Calculations on the initial uptake of tricarbonyl(trimethylenemethane)ruthenium after the inhibitor acetic acid (100 Pa; a layer with a one-molecule gap in each cell wherever it stays) on dimerized Si(100) (2×1) with one Si-H bond on every dimer atom vs. a-SiO2 with [OH] = 4.1 nm⁻² (precursor partial pressure 10 Pa) with transition-state theory on rev-vdW-DF2//r2SCAN+rVV10 (no better than guessing on published processes) (remark: this method missed its lab check on sticking probabilities; first steps on ideal surfaces, not a film's selectivity; one patch of a glass that a learned potential made; the limits are for a further step that takes 1 s or no time; the reference surface relaxed to a lower form; the slab has a lower form; this approach missed its lab check on selectivity; uptake on H-terminated Si is rough) yield a lower bound of the common logarithm of the H-terminated Si to SiO2 uptake-rate ratio at T = 150 °C of -2.8 and an upper bound of log₁₀ of the uptake rate on hydrogen-terminated silicon relative to SiO2 at 150 °C of -1.3.